Calculated properties

Calculations on an O atom (bonded to 1 In and 2 Zn; to 1 In and 3 Zn without the defect; 1.75 Å from the defect) at interstitial H (charge +1; as a hydroxyl; nearest metals Zn at 2.3 Å, Zn at 2.5 Å, Zn at 2.5 Å, In at 2.6 Å and Zn at 2.7 Å) in In-Zn-O in the amorphous phase (In:Zn at. ratio 1:2) with r²SCAN (remark: such values missed their lab check; a learned potential made the glass) yield a C_Q (e²qQ/h) of ¹⁷O of 4.83 MHz and an EFG asymmetry parameter η of 0.07.
Calculations on an O atom (bonded to 2 In and 2 Zn at 1.92 to 2.21 Å) in In-Zn-O in the amorphous phase (In:Zn at. ratio 2:1) (undefected host, quenched structure no. 3) with LAK on r²SCAN geometries (remark: such values missed their lab check; a learned potential made the glass) yield a C_Q (e²qQ/h) of ¹⁷O of 1.58 MHz.
With LAK on r²SCAN geometries, we obtain for an O atom (bonded to 1 In, 1 Ga and 2 Zn; 3.04 Å from the defect) at an O vacancy holding one H (charge -1; as H on metal; the missing O was bonded to 3 In and 1 Zn; nearest metals In at 1.8 Å, In at 2.1 Å, Zn at 2.2 Å, In at 2.3 Å and Ga at 3.2 Å) in a-InGaZnO (In:Ga:Zn = 2:1:1) (remark: such values missed their lab check; a learned potential made the glass; it may ionize in a larger cell; metals trap two of the electrons, and in HSE06 such forms are almost never as stable as charge +1) a C_Q (e²qQ/h) of ¹⁷O of 3.76 MHz.
Calculations on an O atom (bonded to 2 Ga and 2 Zn; 3.26 Å from the defect) at interstitial H (charge +1; as a hydroxyl; nearest metals Zn at 2.3 Å, Ga at 2.5 Å, Ga at 2.6 Å, Zn at 2.7 Å and Ga at 3.1 Å) in amorphous In-Ga-Zn oxide (In:Ga:Zn = 1:3:6) with LAK on r²SCAN geometries (remark: such values missed their lab check; a learned potential made the glass) yield a C_Q (e²qQ/h) of ¹⁷O of -3.77 MHz.
Calculations on an O atom (bonded to 4 Zn; 2.90 Å from the defect) at an O vacancy holding one H (charge +1; as H on metal; the missing O was bonded to 1 In and 3 Zn; nearest metals Zn at 1.7 Å, Zn at 2.2 Å, In at 2.2 Å, Zn at 2.5 Å and Zn at 3.2 Å) in In-Zn-O in the amorphous phase (In:Zn at. ratio 1:3) with HSE06 on r²SCAN geometries (remark: such values missed their lab check; a learned potential made the glass) yield a C_Q (e²qQ/h) of ¹⁷O of -2.76 MHz.
Calculations on an O atom (bonded to 3 Ga; 3.89 Å from the defect) at an O vacancy (charge 0; the missing O was bonded to 3 Ga; nearest metals Ga at 1.4 Å, Ga at 1.8 Å, Ga at 2.2 Å, Ga at 2.8 Å and Ga at 3.0 Å) in a-Ga2O3 with r²SCAN (remark: such values missed their lab check; a learned potential made the glass) yield a C_Q (e²qQ/h) of ¹⁷O of 5.20 MHz and an EFG asymmetry parameter η of 0.13.
With LAK on r²SCAN geometries, we obtain for an O atom (bonded to 1 In, 1 Ga and 2 Zn; 3.90 Å from the defect) at interstitial H (charge -1; as a hydroxyl; nearest metals Zn at 2.4 Å, In at 2.7 Å, In at 3.1 Å, Ga at 3.1 Å and Ga at 3.2 Å) in a-InGaZnO (In:Ga:Zn = 4:1:1) (remark: such values missed their lab check; a learned potential made the glass; it may ionize in a larger cell; metals trap two of the electrons, and in HSE06 such forms are almost never as stable as charge +1; includes a lasting rearrangement of the glass) a C_Q (e²qQ/h) of ¹⁷O of -3.30 MHz.
Calculations on an O atom (bonded to 3 Ga at 1.84 to 1.94 Å) in Ga-Zn-O in the amorphous phase (Ga:Zn at. ratio 2:1) (undefected host, quenched structure no. 8) with LAK on r²SCAN geometries (remark: such values missed their lab check; a learned potential made the glass) yield a C_Q (e²qQ/h) of ¹⁷O of 4.89 MHz.
With LAK on r²SCAN geometries, we obtain for an O atom (bonded to 1 In and 2 Ga; 2.93 Å from the defect) at an O vacancy holding one H (charge +1; as H on metal; the missing O was bonded to 1 In and 2 Ga; nearest metals Ga at 1.9 Å, Ga at 2.1 Å, In at 2.2 Å, Ga at 3.6 Å and Ga at 3.6 Å) in In-Ga-O in the amorphous phase (In:Ga at. ratio 1:5) (remark: such values missed their lab check; a learned potential made the glass) a C_Q (e²qQ/h) of ¹⁷O of 4.55 MHz.
Calculations on an O atom (bonded to 4 In; 3.43 Å from the defect) at an O vacancy holding one H (charge -1; as H on metal; the missing O was bonded to 3 In; nearest metals In at 1.7 Å, In at 1.9 Å, In at 2.3 Å, Zn at 3.0 Å and In at 3.8 Å) in amorphous In-Zn oxide (In:Zn = 5:1) with r²SCAN (remark: such values missed their lab check; a learned potential made the glass; it may ionize in a larger cell; metals trap two of the electrons, and in HSE06 such forms are almost never as stable as charge +1) yield a C_Q (e²qQ/h) of ¹⁷O of 1.63 MHz and an EFG asymmetry parameter η of 0.07.
With LAK on r²SCAN geometries, we obtain for an O atom (bonded to 4 Zn; 3.32 Å from the defect) at an O vacancy with one H 2.8 Å away (charge -1; as H on metal; the missing O was bonded to 3 Ga; the metals nearest to the vacant site are Ga at 1.5 Å, Ga at 1.6 Å, Ga at 2.5 Å, Zn at 3.3 Å and Zn at 3.7 Å) in Ga-Zn-O in the amorphous phase (Ga:Zn at. ratio 1:2) (remark: such values missed their lab check; a learned potential made the glass; metals trap two of the electrons, and in HSE06 such forms are almost never as stable as charge +1) a C_Q (e²qQ/h) of ¹⁷O of -1.47 MHz.
With LAK on r²SCAN geometries, we obtain for an O atom (bonded to 1 In and 2 Ga; 2.90 Å from the defect) at an O vacancy (charge +2; the missing O was bonded to 1 In and 2 Ga; nearest metals Ga at 1.7 Å, In at 2.3 Å, Ga at 2.9 Å, Ga at 3.0 Å and In at 3.5 Å) in a-InGaZnO (In:Ga:Zn = 3:2:1) (remark: such values missed their lab check; a learned potential made the glass) a C_Q (e²qQ/h) of ¹⁷O of 4.76 MHz.